First-principles data

We ran r2SCAN+rVV10 on single Re atom on freestanding 1H-WS2 monolayer with one S vacancy in the top S layer (TS for passing through the sheet) and found that its deformation energy of the sheet is 0.35 eV.